Calculated properties

bare Ir(111), band of the antisymmetric Ir-O stretch of O bonded to three Ir (2 modes per cell) at the reacting site after the step MoO2Cl2 → MoOCl2* + O*, 1.0 nm² cell
functional: r2SCAN+rVV10
remark: the product may have lower forms
mean length of the stretching bonds: 2.047 Å
Cartesian force constant between the bond's two atoms (along the bond): 7.9 eV/Å²

bare (0001) surface of α-Al2O3, band of the antisymmetric Si-C stretch of CH3 bonded to Si (mixed with the rock of CH3 bonded to Si; one mode per cell) at the reacting site after the step SiMe3Cl → SiMe3* + Cl*, lateral cell size 1.4 nm²
functional: r2SCAN+rVV10
remark: other bonds also changed, which the equation doesn't show; the product may have lower forms
mean length of the stretching bonds: 1.851 Å
Cartesian force constant between the bond's two atoms (along the bond): 15.6 eV/Å²
share of the named motion in the band: 48 %

(NH2 + H)/GaN(10-10) at full coverage (one NH2 atop each surface Ga, one H atop each surface N), band of the symmetric N-H stretch of weakly hydrogen-bonded NH2 bonded to Ga (2 modes per cell) at the reacting site before the step N-H* + SiMe3(NMe2) → N-SiMe3* + HNMe2, lateral cell size 1.0 nm²
functional: rev-vdW-DF2
mean length of the stretching bonds: 1.029 Å

a-InGaZnO4 terminated by OH at an areal density of 6.9 nm⁻², band of the W-F stretch of F bonded to W (the higher in wavenumber of 2 such; one mode per cell) at the reacting site after the step O-H* + O-WF5* → (O)2WF4* + HF (earlier: WF6 binds at O-H and loses F as HF), lateral cell size 1.2 nm²
functional: rev-vdW-DF2
remark: one small patch, and a learned potential made the glass; the product may have lower forms
mean length of the stretching bonds: 1.867 Å